DFT results

Q: What does r2SCAN+rVV10//rev-vdW-DF2 give for the surface reaction SiH4_ads → SiH3_ads + H_ads on Ru(10-15) with 8.9 × 10¹⁴ cm⁻² of preadsorbed O (1.35 nm² surface supercell) (remark: the same calculation in rev-vdW-DF2 missed its lab check on clean surfaces' barriers; the layer rearranges into a higher form than its reference, and a lower one may exist; it may split as it lands; the search may have missed a lower arrangement of the layer; the saddle is mainly another motion than the bond's breaking)?
A: The barrier height from the adsorbed reactant to the transition state is 0.24 eV.

Task: estimate the optB88-vdW//rev-vdW-DF2 result for the surface reaction CH(a) → C(a) + H(a) on the Ir(100) facet (remark: the same calculation in rev-vdW-DF2 missed its lab check).
Answer: barrier height from the adsorbed reactant to the transition state 1.09 eV

Q: What does rev-vdW-DF2 give for the reaction Rh(Me-amd)(CO)2* → Rh(Me-amd)(CO)* + CO* on Rh(111) precovered with 15.9 Zn per nm² (1.57 nm² cell, Me-amd: N,N'-dimethylacetamidinate) (remark: this method missed its lab check on clean surfaces' barriers; the barrier may be too high, as the path starts above the reactants' lowest state)?
A: The barrier height from the adsorbed reactant to the transition state is 0.92 eV, the TS energy vs. gas-phase reactant is -0.40 eV and the E_TS(covered) − E_TS(clean), both relative to the gas phase is 2.97 eV.

Task: estimate the r2SCAN+rVV10//rev-vdW-DF2 result for the reaction Al(C2H5)3* → Al(C2H5)2* + C2H5* on Al-terminated Al3Ti(110) precovered with 5.0 C2H5 per nm² (1.4 nm² cell) (remark: the same calculation in rev-vdW-DF2 missed its lab check on clean surfaces' barriers; it may split as it lands; the layer rearranges into a higher form than its reference, and a lower one may exist; further bonds break past the saddle).
Answer: barrier height from the adsorbed reactant to the transition state 0.90 eV

Q: What does rev-vdW-DF2 give for the surface reaction CH3CHCCHCCHCH_ads → CH3CCCHCCHCH_ads + H_ads on CoSi2(110), Co/Si termination (remark: this method missed its lab check)?
A: The barrier height from the adsorbed reactant to the transition state is 1.19 eV.

Task: estimate the rev-vdW-DF2 result for the surface reaction AlCl2_ads → AlCl_ads + Cl_ads on RuAl(110), Al/Ru termination (remark: this method missed its lab check).
Answer: barrier height from the adsorbed reactant to the transition state 0.11 eV

Task: estimate the r2SCAN+rVV10//rev-vdW-DF2 result for the Si2Cl6* → 2 SiCl3* step on MoSi2(112) (tetragonal, Si-terminated) at an Cl precoverage of 6.5 atoms per nm² (1.24 nm² surface supercell) (remark: the same calculation in rev-vdW-DF2 missed its lab check on clean surfaces' barriers; the surface itself rearranges; the layer rearranges into a higher form than its reference, and a lower one may exist; may include a further rebuilding of the surface; a lower path, on which other bonds change too, may exist).
Answer: barrier height from the adsorbed reactant to the transition state 3.82 eV and TS energy vs. gas-phase reactant 3.29 eV

Q: What does rev-vdW-DF2 give for the surface reaction cyclo[C(CH3)(NCH3)N(CH3)SiH]* -> cyclo[C(CH3)(NCH3)N(CH3)Si]* + H* on mixed Ni–Si-terminated NiSi(010) (cell setting with b < a < c) (remark: this method missed its lab check; only an estimate, as no saddle converged)?
A: The barrier height from the adsorbed reactant to the transition state is 0.13 eV.

Task: estimate the r2SCAN+rVV10//rev-vdW-DF2 result for the reaction C2H5* → C2H4* + H* on Al/Cu-terminated η2-CuAl(001) (axes b < c < a) (remark: the same calculation in rev-vdW-DF2 missed its lab check).
Answer: barrier height from the adsorbed reactant to the transition state 1.39 eV

Task: estimate the optB88-vdW//rev-vdW-DF2 result for surface decomposition of AlClI* to AlI* + Cl* on the Al termination of NiAl(100) (remark: the same calculation in rev-vdW-DF2 missed its lab check).
Answer: barrier height from the adsorbed reactant to the transition state 0.21 eV

Task: estimate the RPBE//rev-vdW-DF2 result for the reaction vtms* → Si(CH3)3* + CH2CH* on Al/Cu-terminated θ-CuAl2(101) (vtms: vinyltrimethylsilane, SiC5H12) (remark: the surface itself rearranges; the reactant is unbound in this method, so this means little).
Answer: barrier height from the adsorbed reactant to the transition state 1.38 eV

Q: What does optB88-vdW//rev-vdW-DF2 give for the reaction MoCp(CO)2(NO)* → MoCp(CO)(NO)* + CO* on Mo(321) precovered with 10.8 O per nm² (1.67 nm² surface supercell) (remark: the same calculation in rev-vdW-DF2 missed its lab check on clean surfaces' barriers)?
A: The barrier height from the adsorbed reactant to the transition state is 0.84 eV, the TS energy vs. gas-phase reactant is -2.16 eV and the E_TS(covered) − E_TS(clean), both relative to the gas phase is 3.42 eV.